Simulation summary

Calculations on Pt₄RbSb₂ (space group C2/m, No. 12) with r²SCAN+rVV10 yield a net moment of 0.00 μB per atom. With DFT (PBE), we obtain for LaLi (space group P6̄m2, No. 187) a net moment of 0.00 μB per atom.